1. trigonal Mg-Bi compound MgBi (P-3m1, trigonal): r²SCAN+rVV10 theoretical VBM–CBM gap 0.0 eV
2. orthorhombic NaCuS (sodium copper sulfide) (Pnma, orthorhombic): DD-r²SCANH with spin-orbit coupling theoretical VBM–CBM gap 3.2 eV
3. trigonal Eu2HIF2 (P3m1, trigonal): DFT-r2SCAN theoretical VBM–CBM gap 1.2 eV
4. monoclinic Na3LiRu2O6 (sodium lithium ruthenium oxide) (C2/m, monoclinic): r²SCAN+rVV10 theoretical VBM–CBM gap 0.3 eV
5. tetragonal CsAuF2 (cesium gold fluoride) (I4/mcm, tetragonal): DFT-r2SCAN theoretical VBM–CBM gap 3.0 eV
6. infinite-layer SrCuO2: r²SCAN+rVV10 theoretical VBM–CBM gap 0.1 eV; vs lab value: SrCuO2 (phase not stated): optical gap 1.8 eV (charge-transfer gap)
7. orthorhombic TiCl3 (titanium chloride) (Immm, orthorhombic): r²SCAN+rVV10 theoretical VBM–CBM gap 0.0 eV
8. tetragonal RbLi2SbS4 (I-42m, tetragonal), start: r²SCAN: GW (G₀W₀@r²SCAN) theoretical VBM–CBM gap 4.2 eV